Computed values

With r2SCAN+U, we obtain for nickel dioxide (NiO$_2$) (Fd$\bar{3}$m) a V/N of 10.0 Å³ per atom.
With r2SCAN meta-GGA, we obtain for LuYO$_4$ (Cm) a V/N of 12.5 Å³ per atom.
With r2SCAN+rVV10, we obtain for Zn$_2$BF$_4$As (C2) a V/N of 16.1 Å³ per atom.
With r2SCAN meta-GGA, we obtain for AlHf$_3$LiC$_4$ (R3m) a V/N of 11.6 Å³ per atom.
With r2SCAN+rVV10, we obtain for Mg$_2$Zn$_3$Br$_6$O$_8$H$_8$ (P$\bar{1}$) a V/N of 14.5 Å³ per atom.
With HSE06 hybrid DFT, we obtain for YAlN2 (P3121) a V/N of 13.0 Å³ per atom.
Calculations on OsCaB$_2$ (Pnma) with r2SCAN meta-GGA yield a V/N of 12.3 Å³ per atom.
With r2SCAN meta-GGA, we obtain for LiTaWO6 (R3) a V/N of 11.6 Å³ per atom.
With r2SCAN meta-GGA, we obtain for Hg$_3$CuPd$_5$ (P$\bar{3}$1m) a V/N of 16.3 Å³ per atom.
Calculations on LiNbO3-type zinc metastannate with r2SCAN meta-GGA yield a V/N of 11.2 Å³ per atom.
Calculations on Tm2GaSi3 (thulium gallium silicide) (#44) with r2SCAN meta-GGA yield a V/N of 18.8 Å³ per atom.
With r2SCAN+rVV10, we obtain for SnZnCs$_2$Te$_4$ (Fddd) a V/N of 41.7 Å³ per atom.